According to HSE06, scandium oxide fluoride (ScOF) (Fddd, no. 70) has a HSE06 bulk modulus of 164 GPa, a shear modulus (HSE06) of 77 GPa and an E (HSE06) of 200 GPa.
At the DFT code (PBEsol) level, Si: the Si(001) surface with 1 B, 1 C, 1 Si and 1 H added, structure 89db96 shows a ΔE vs. initial structure of 0.14 eV.
At the PBE level, the Cs-Ir compound CsIr (Cmcm, no. 63) shows a ΔH_f of 0.54 eV/atom.
At the VASP (PBE, half hole) level, the Si(O)–S–Si dimer capped with H (left) and CH3 (right) at a strain of +0.5% shows a Si 2p chemical shift for the left atom of 1.13 eV and a Si 2p chemical shift for the right-hand atom of 0.82 eV.
According to an optimally tuned hybrid (PBE-based), Zn4SiTe6 (C222, no. 21) has a tuned percentage of short-range HF exchange of 32.7 % and a Wannier spread Ω of the orbital used for tuning of 3.28 Å².
At the r2SCAN level, Cu3CdGaS4 (Fmm2) shows a computed bandgap of 0.41 eV.
According to rev-vdW-DF2, caesium tantalate (CsTaO3) (R-3, no. 148) has a ΔH_f of -2.74 eV/atom.
According to r2SCAN+rVV10, yttrium gallium selenide (YGaSe2) (R-3m, no. 166) has an atomic volume of 26.0 A^3/atom.
According to optB86b-vdW, WTeSe (C2/m, no. 12) has a crystallographic density D_x of 9.10 g/cc and an electronic density of states at the Fermi level N(E_F) of 0.285 per eV per atom.
According to our DFT code (PBE-D4), Be ZIF with H at position 2 and H at 4 and 5 has an elastic modulus under isotropic strain of 11.8 GPa and a maximum cavity diameter of 11.1 Å.
According to HSE (33% exact exchange) defect energies in mass action, SnS, doped with 10^19.82 cm⁻³ Na, grown at 700 °C with anion share 1 and 10^−2.5 bar of hydrogen, annealed at 275 °C (remark: hydrogen from H2 or its compound with the anion, whichever gives it the lower chemical potential) has a log10 p (cm^-3) of 19.94, a log10 dopant solubility [cm^-3] of 20.22 and a solute supersaturation Δμ of -0.155 eV.
According to r2SCAN, the (01-15) surface of CoAuO2 (R-3m) (no spin) has a specific surface energy of 1.52 J/m^2.
According to DD-r2SCANH, scandium orthoaluminate perovskite (Pnma, no. 62) has a DD-r2SCANH minimum direct gap minus fundamental gap of 0.17 eV.
At the DFT code (r2SCAN) level, BP, doped with 10^18.25 cm⁻³ Be, grown at 1100 °C with anion share 1 shows a log10 p (cm^-3) of 18.04, an acceptor transition level relative to the VBM of 0.0727 eV, a log₁₀ of the concentration of compensating charges in cm⁻³ of 14.1 and a solute supersaturation Δμ of 0.0106 eV.
At the r2SCAN level, CaLa3H11 (Pm-3m) shows a magnetic moment per atom of 0.00 μB/atom.
At the r2SCAN level, La3CuAl5 (P-62m) shows an atomic volume of 24.1 A^3/atom.